DFT results

LC-ωPBE run on GaAl4BP6 [Cm] finished: calculated E_gap = 6.4 eV